[r²SCAN] SrCaZrTiO6 (F-43m): ⟨V_Bader⟩(Sr) = 16.3 Å³, ⟨V_Bader⟩(Ca) = 13.3 Å³, ⟨V_Bader⟩(Zr) = 9.5 Å³, ⟨V_Bader⟩(Ti) = 6.5 Å³, ⟨V_Bader⟩(O) = 13.8 Å³
[r²SCAN] Pd2PtAl (#140): ⟨V_Bader⟩(Pd) = 16.3 Å³, ⟨V_Bader⟩(Pt) = 20.1 Å³, ⟨V_Bader⟩(Al) = 5.5 Å³
[r2SCAN+rVV10] Bi3S4Cl (#12): ⟨V_Bader⟩(Bi) = 21.7 Å³, ⟨V_Bader⟩(S) = 25.6 Å³, ⟨V_Bader⟩(Cl) = 28.7 Å³
[r²SCAN] Sr2AgSn8 (#123): ⟨V_Bader⟩(Sr) = 19.1 Å³, ⟨V_Bader⟩(Ag) = 20.7 Å³, ⟨V_Bader⟩(Sn) = 31.1 Å³
[r²SCAN] SrBi2ZrO6 (#146): ⟨V_Bader⟩(Bi) = 19.9 Å³, ⟨V_Bader⟩(Sr) = 16.8 Å³, ⟨V_Bader⟩(Zr) = 10.8 Å³, ⟨V_Bader⟩(O) = 15.2 Å³
[r2SCAN+rVV10] C18H16CuNa2O16 (P-1): ⟨V_Bader⟩(Na) = 8.4 Å³, ⟨V_Bader⟩(Cu) = 11.5 Å³, ⟨V_Bader⟩(H) = 3.2 Å³, ⟨V_Bader⟩(C) = 8.3 Å³, ⟨V_Bader⟩(O) = 16.3 Å³
[r²SCAN] AcScIrO6 (#149): ⟨V_Bader⟩(Sc) = 8.3 Å³, ⟨V_Bader⟩(Ac) = 22.8 Å³, ⟨V_Bader⟩(Ir) = 10.6 Å³, ⟨V_Bader⟩(O) = 14.9 Å³
[r²SCAN] Ti5Co4Ga (#123): ⟨V_Bader⟩(Ti) = 10.3 Å³, ⟨V_Bader⟩(Co) = 16.8 Å³, ⟨V_Bader⟩(Ga) = 19.2 Å³
[r2SCAN+U] K4Fe4(PO4)5 (#9): ⟨V_Bader⟩(K) = 19.5 Å³, ⟨V_Bader⟩(Fe) = 9.3 Å³, ⟨V_Bader⟩(P) = 2.8 Å³, ⟨V_Bader⟩(O) = 16.1 Å³
[r2SCAN+rVV10] BaAu2Sb2 (P21/m): ⟨V_Bader⟩(Ba) = 26.7 Å³, ⟨V_Bader⟩(Au) = 25.8 Å³, ⟨V_Bader⟩(Sb) = 26.5 Å³
[r²SCAN] SrMgIn (#62): ⟨V_Bader⟩(Sr) = 22.7 Å³, ⟨V_Bader⟩(Mg) = 12.6 Å³, ⟨V_Bader⟩(In) = 56.3 Å³
[r²SCAN] VGaAsO (P4/nmm): ⟨V_Bader⟩(V) = 11.5 Å³, ⟨V_Bader⟩(Ga) = 16.3 Å³, ⟨V_Bader⟩(As) = 28.6 Å³, ⟨V_Bader⟩(O) = 14.8 Å³
[r²SCAN] LaSc3Se6 (#11): ⟨V_Bader⟩(La) = 21.0 Å³, ⟨V_Bader⟩(Sc) = 11.1 Å³, ⟨V_Bader⟩(Se) = 31.4 Å³
[r²SCAN] BaCuTe2S4 (I-42m): ⟨V_Bader⟩(Ba) = 25.9 Å³, ⟨V_Bader⟩(Cu) = 13.6 Å³, ⟨V_Bader⟩(Te) = 27.5 Å³, ⟨V_Bader⟩(S) = 25.5 Å³
[r²SCAN] RbC4N5 (P21/c): ⟨V_Bader⟩(Rb) = 27.8 Å³, ⟨V_Bader⟩(C) = 9.4 Å³, ⟨V_Bader⟩(N) = 18.3 Å³
[r²SCAN] Pd7InTe2 (I4/mmm): ⟨V_Bader⟩(Pd) = 17.9 Å³, ⟨V_Bader⟩(In) = 14.8 Å³, ⟨V_Bader⟩(Te) = 21.4 Å³
[r2SCAN+rVV10] SnBi (#12): ⟨V_Bader⟩(Sn) = 28.4 Å³, ⟨V_Bader⟩(Bi) = 32.4 Å³
[r²SCAN] Ba2Zn3Al (Fmmm): ⟨V_Bader⟩(Ba) = 31.1 Å³, ⟨V_Bader⟩(Zn) = 29.0 Å³, ⟨V_Bader⟩(Al) = 27.3 Å³
[r²SCAN] YRuIrGe2 (I-4m2): ⟨V_Bader⟩(Y) = 15.3 Å³, ⟨V_Bader⟩(Ru) = 18.6 Å³, ⟨V_Bader⟩(Ir) = 21.6 Å³, ⟨V_Bader⟩(Ge) = 16.1 Å³
[r²SCAN] LaMn2Ir3 (#191): ⟨V_Bader⟩(La) = 20.2 Å³, ⟨V_Bader⟩(Mn) = 11.1 Å³, ⟨V_Bader⟩(Ir) = 20.9 Å³
[r2SCAN+rVV10] CsAuBr6 (#2): ⟨V_Bader⟩(Cs) = 37.2 Å³, ⟨V_Bader⟩(Au) = 21.8 Å³, ⟨V_Bader⟩(Br) = 35.0 Å³
[r²SCAN] SrRuGa2 (#166): ⟨V_Bader⟩(Sr) = 20.4 Å³, ⟨V_Bader⟩(Ru) = 26.7 Å³, ⟨V_Bader⟩(Ga) = 20.3 Å³
[r²SCAN] enargite Cu3AsS4: ⟨V_Bader⟩(Cu) = 13.4 Å³, ⟨V_Bader⟩(As) = 15.5 Å³, ⟨V_Bader⟩(S) = 22.2 Å³
[r2SCAN+rVV10] C5H13ClN2O2 (#4): ⟨V_Bader⟩(C) = 7.1 Å³, ⟨V_Bader⟩(H) = 4.7 Å³, ⟨V_Bader⟩(O) = 16.3 Å³, ⟨V_Bader⟩(N) = 12.8 Å³, ⟨V_Bader⟩(Cl) = 35.2 Å³